Simulation summary

Y3IrO7 in P21/m | r²SCAN | elastic constant (C46) -12.6 GPa
Yb2Au in Pnma | r²SCAN | elastic constant (C11) 61.6 GPa | elastic constant (C12) 42.4 GPa | elastic constant (C13) 33.6 GPa | elastic constant (C22) 60.4 GPa | elastic constant (C23) 46.5 GPa | elastic constant (C33) 83.2 GPa